First-principles data

With r²SCAN, we obtain for Zr2AlB (space group R-3m, No. 166) a density of states within about 0.2 eV of the Fermi level of 0.542 states/eV per atom and a mean Fermi velocity of 4.138 10⁵ m/s.
With OFR2, we obtain for Ti5Al2C3 MAX phase a density of states within about 0.2 eV of the Fermi level of 0.333 states/eV per atom.
With LDA, we obtain for KCo2S2 (space group I4/mmm, No. 139) a density of states within about 0.2 eV of the Fermi level of 0.881 states/eV per atom and a spin polarisation near the Fermi level of -41.76 %.
With HSE06, we obtain for Ni7Cu2 (space group P-31m, No. 162) (remark: doubtful: the cell isn't fully relaxed) a density of states within about 0.2 eV of the Fermi level of 0.350 states/eV per atom, a spin polarisation near the Fermi level of -28.33 % and a largest spin moment on one atom of 1.004 μB.
Calculations on FeAuSb4 (space group P2/m, No. 10) with HSE06 yield a density of states within about 0.2 eV of the Fermi level of 0.230 states/eV per atom.
Calculations on A15 W (under uniaxial strain of -2% in the [111] direction) with OFR2 (remark: doubtful: the average over energy may be far from the value at the Fermi level itself, and can even change the other way) yield a density of states within about 0.2 eV of the Fermi level of 0.355 states/eV per atom.
With HSEsol+SOC, we obtain for Ta2Mn (space group I4/mmm) a density of states within about 0.2 eV of the Fermi level of 0.255 states/eV per atom and a mean Fermi velocity of 7.598 10⁵ m/s.
With r²SCAN+SOC, we obtain for Fe2Au6Li (space group C2/m, No. 12) (lattice fixed to that of Fe2Au6Cu) a density of states within about 0.2 eV of the Fermi level of 0.540 states/eV per atom, a largest spin moment on one atom of 3.296 μB and a largest orbital moment on one atom, in size of 0.027 μB.